DFT results

## diffusion of the Ni self-interstitial along the (110) twin boundary in MnP-type NiSi
DFT (PBEsol) results
remark: not checked against measurements
defect segregation energy, E$_{seg}$, from the NiSi bulk to the boundary (negative for attraction): -0.08 eV